Computed values

FeNiAs4 (R-3m), P at the As position (4-fold site), 1 out of 16 by GGA-PBE (remark: doubtful: it includes the strain energy of another functional's geometry) → substitution energy E_sub -0.05 eV
Ge3SiO8 (R-3), Sb at the Ge position, 1 out of 6 by SevenNet-l3i5 (machine-learned potential) → substitution energy E_sub 0.78 eV
Au2In3Sb (R3m), Ag at the Au position (next to 5 In and 3 Sb), 1 out of 8 by MACE-MPA-0 (machine-learned potential) → substitution energy E_sub 0.47 eV
TaNb3C4 (P-6m2), Hf at the Nb position (site 2 of 2), 1 out of 12 by GGA-PBEsol (remark: doubtful) → substitution energy E_sub -0.50 eV
Ti2NbN3 (P-3m1), O at the N position (next to 6 Ti), 1 out of 12 by GGA-PBE → substitution energy E_sub -1.60 eV
CuPt-ordered InGaP2 (R3m), S substituting for P (next to 1 P), 1 in 14 by GGA-PBE (remark: doubtful: it includes the strain energy of another functional's geometry) → substitution energy E_sub 0.25 eV
potassium bromide (KBr) (R-3m), S at the Br position, -2.4% biaxial strain in the (111) plane, 1/16 doping by PBE+D3 (remark: doubtful: it includes the strain energy of another functional's geometry) → substitution energy E_sub 3.33 eV
BP (P63/mmc), C substituting for P, 1 in 18 by SevenNet-l3i5 (machine-learned potential) (remark: doubtful: it includes the strain energy of another functional's geometry) → substitution energy E_sub 1.79 eV
ZrTi3Si4 (Pm), Ag at the Ti position (site 2 of 3), 1 out of 12 by GGA-PBE → substitution energy E_sub 3.15 eV
In2Al2AsSb3 (Pm), Te at the As position (site 1 of 2), 1 out of 4 by r²SCAN+D3(BJ) (remark: doubtful) → substitution energy E_sub 0.75 eV
MoS2, Re substituting for Mo in a sheet, 1 in 12 by MACE-MPA-0+D3(BJ) (machine-learned potential) → substitution energy E_sub 1.20 eV
Ga5AlP4As2 (P3m1), Zn substituting for Ga (site 3 of 5), 1 in 15 by PBEsol+D3(BJ) (remark: doubtful: it includes the strain energy of another functional's geometry) → substitution energy E_sub 0.79 eV
Mg6S5Se (P3m1), As at the Se position, 1 out of 4 by PET-OMat-S (machine-learned potential) → substitution energy E_sub 2.71 eV
β-trisilicon tetranitride (P6_3/m), Ge at the Si position, 1 out of 12 by PW91 (remark: doubtful: it includes the strain energy of another functional's geometry) → substitution energy E_sub 2.60 eV
AgCuAl3 (P3m1), Li at the Ag position, 1 out of 6 by GGA-PBEsol (remark: doubtful) → substitution energy E_sub 0.04 eV
MgGa3 (P6_3/mmc), Cd at the Mg position, 1 out of 6 by PET-MAD-S 1.6 (machine-learned potential) → substitution energy E_sub 0.74 eV
InGa2N3 (P3m1), Ge substituting for Ga (site 2 of 4), 1 in 12 by GGA-PBE (remark: doubtful: it includes the strain energy of another functional's geometry) → substitution energy E_sub 1.19 eV
Ga2AlAs2Sb (Pmn2_1), Sn at the Sb position, 1 out of 4 by GGA-PBE (remark: doubtful: it includes the strain energy of another functional's geometry) → substitution energy E_sub 0.78 eV
GeSi2N4 (Pm), Al at the Ge position (site 2 of 2), 1 out of 4 by GGA-PBEsol → substitution energy E_sub -0.94 eV
BaSrTi2O6 (P4mm), Pb substituting for Sr, 1 in 4 by GGA-PBEsol (remark: doubtful: it includes the strain energy of another functional's geometry) → substitution energy E_sub 4.29 eV
In3Al2P4As (Cm), Zn at the In position (site 2 of 3), 1 out of 9 by PET-OMat-S (machine-learned potential) → substitution energy E_sub 0.22 eV
Ti2AuCuSi4 (P-4m2), Ta at the Ti position, 1 out of 8 by GGA-PBEsol → substitution energy E_sub 0.33 eV
ScGaN2 (R-3m), Sn at the Ga position, 1 out of 7 by LAK (remark: doubtful: it includes the strain energy of another functional's geometry) → substitution energy E_sub 2.25 eV
CaIn2 (P6_3/mmc), Sc at the Ca position, 1 out of 12 by GGA-PBE → substitution energy E_sub 0.80 eV
Cd4ZnTe5 (Cm), Sb substituting for Te (site 5 of 5), 1 in 15 by GGA-PBEsol → substitution energy E_sub 1.48 eV
WMoC2 (Pmm2), N at the C position (next to 2 Mo and 4 W), 1 out of 16 by GGA-PBEsol → substitution energy E_sub -1.41 eV
GaAl4Sb5 (Cm), Hg substituting for Al (site 1 of 2), 1 in 12 by GGA-PBE (remark: doubtful: it includes the strain energy of another functional's geometry) → substitution energy E_sub 1.03 eV
GeSb2STe3 (R3m), Ga at the Ge position, 1 out of 4 by DFT-LDA (remark: doubtful: it includes the strain energy of another functional's geometry) → substitution energy E_sub -0.14 eV
HfSnSe4 (P2/m), S at the Se position (next to 2 Hf and 1 Sn), 1 out of 16 by rev-vdW-DF2 (remark: doubtful: it includes the strain energy of another functional's geometry) → substitution energy E_sub -0.50 eV
Mg3ZnO4 (R-3m), H at the O position (next to 6 Mg), 1 out of 36 by MACE-MPA-0 (machine-learned potential) → substitution energy E_sub 5.95 eV
barium silicide (BaSi2) (Pnma), P at the Si position (site 3 of 3), 1 out of 16 by PBE+D4 (remark: doubtful: it includes the strain energy of another functional's geometry) → substitution energy E_sub -0.31 eV
InAl3N4 (P3m1), Cd at the In position, 1 out of 4 by SevenNet-l3i5 (machine-learned potential) → substitution energy E_sub 1.67 eV